First-principles data

Ti$_{2}$ZnGa$_{3}$ in Cmmm, (131) slab / RPBE (remark: on (131), next to Ga and Ti) / RPBE energy of CO fragments coadsorbed on neighboring sites -1.85 eV
HfNbC$_{2}$ in C2/m, (31$\bar{1}$) slab / RPBE (remark: on (31−1), C next to C and Hf, O to Nb) / RPBE energy of CO fragments coadsorbed on neighboring sites 1.06 eV